First-principles data

Calculations on dicobalt hexacarbonyl tert-butylacetylene adsorbed on bare cubic TaN(100), distorted (not dissociated, surface concentration 0.65E14 cm-2) with r2SCAN+rVV10 (remark: a lower magnetic state wasn't used; partly dissociated, with a bond stretched by over 18%; the thin slab distorts; the surface is metastable, as it has a lower form) yield a shortest C-Ta bond length between adsorbate and surface of 2.23 angstrom, a shortest O-Ta bond length between adsorbate and surface of 2.12 angstrom, a largest Co-Co bond length change upon adsorption of 0.634 angstrom, a largest Δd(C-O) on adsorption of 0.109 angstrom and a largest Δd(Co-C) on adsorption of 0.097 angstrom.